Calculated properties

Crystal	Space group	Case	Method	Remark	Result
amorphous InGaZnO4	-	O atom (neighbours Ga at 1.98 Å (which has 4 O), In at 2.13 Å (5 O), Zn at 2.16 Å (5 O), In at 2.20 Å (5 O); 2.27 Å from the defect) at an O vacancy (charge +2; the missing O was bonded to 1 In, 2 Ga and 1 Zn; nearest metals Ga at 2.3 Å, In at 2.4 Å, Ga at 2.5 Å, Ga at 2.8 Å and Zn at 2.9 Å)	r2SCAN	not checked against measurements; a learned potential made the glass; without the cell's charged background, about 0.2 eV higher per unit of positive charge; with the core hole its sign may differ	initial-state ΔBE(O 1s) vs. the O mean in the defect-free film 0.51 eV; defect-induced initial-state shift in the O 1s binding energy of the same atom 1.14 eV
adsorbed Mo atom on the Al termination of C2/m Al8Mo3(100)	-	ideal bulk cut, most stable termination, unit cell with β = 101°	RPBE	not checked against measurements; its lowest form is Mo on Al's site plus Al adatom; uses lower magnetic states in which it wasn't relaxed	effective formation energy for the stoichiometric composition of the bulk at 300 °C, relative to that bulk 1.01 eV
In2AuCa	Cmcm, orthorhombic	r2SCAN-relaxed structure, a < c < b	LAK	-	areal ballistic conductance for transport normal to the (111) plane 0.391 ×10¹⁵ S/m²
amorphous indium gallium zinc oxide with an atomic ratio of In:Ga:Zn = 1:4:1	-	Ga atom (neighbours O at 1.82, 1.86, 1.86 and 1.92 Å; nearest metal Ga at 3.06 Å; 2.2 Å from the defect) at an O vacancy (charge +2; the missing O was bonded to 3 Ga; nearest metals Ga at 2.0 Å, Ga at 2.1 Å, Ga at 2.2 Å, Ga at 2.9 Å and Ga at 3.5 Å)	r2SCAN	such values missed their lab check; a learned potential made the glass; includes a lasting rearrangement of the glass	⁷¹Ga quadrupolar coupling constant C_Q 28.8 MHz; η (EFG) 0.23